DFT results

At the B3LYP-D4/C-PCM level, the 3rd TS for Si-Sn cleavage with HF₂⁻(aq) as the etching species and the Si(OH)₃-SnH₃ cluster standing in for SiGeSn (3 further explicit waters, etchant at 1 mol/L, associative path; at this point: H transfer) shows an interatomic distance r(Si-Sn) for the bond to the departing group of 5.426 Å and an absolute value of the imaginary frequency of 944 cm^-1.

According to B3LYP-D4/C-PCM, the fourth transition state in the aqueous cleavage of the Si-Sn bond of SiF3-SnH3 (a cluster model of SiGeSn) by HF2⁻ (3 further explicit waters, etchant at 1 mol/L, associative path; at this point: H transfer) has an interatomic distance r(Si-Sn) for the bond to the departing group of 4.433 Å and an absolute value of the imaginary frequency of 1313 cm^-1.

According to B3LYP-D4/C-PCM, the third transition state in the aqueous oxidation of the Si-Sn bond of Si(OH)3-SnH3 (a cluster model of SiGeSn) by peracetic acid (3 further explicit waters, etchant at 1 mol/L, multistep oxidation; at this point: Sn-O forms and O-O breaks) has an interatomic distance r(Si-Sn) for the bond to the departing group of 4.211 Å and an absolute value of the imaginary frequency of 376 cm^-1.

According to B3LYP-D4/C-PCM, the fourth intermediate in the aqueous oxidation of the Si-Sn bond of SiF3-SnH3 (a cluster model of SiGeSn) by HO2⁻ (3 further explicit waters, etchant at 1 mol/L, multistep oxidation; at this point: with the bond broken and a new group on the center) has an interatomic distance r(Si-Sn) for the bond to the departing group of 4.805 Å.